orthorhombic Sc2TiCo3 (space group Cmmm) | r²SCAN | CIELAB lightness L*: 76 | color coordinate a*: -2 | CIELAB b*: -5 | CIELAB chroma C*: 5
tetragonal La2Mg (space group I4/mmm) | r²SCAN | CIELAB lightness L*: 85 | color coordinate a*: -2 | CIELAB b*: 3 | CIELAB chroma C*: 4